First-principles data

willemite-II Si3N4 (I-43d), -1.5% biaxial (111) strain at constant perpendicular cell length by GFN1-xTB (tight binding) → strain energy E_s 7.844 meV per atom, mean in-plane normal stress in the tension-positive convention -8.292 GPa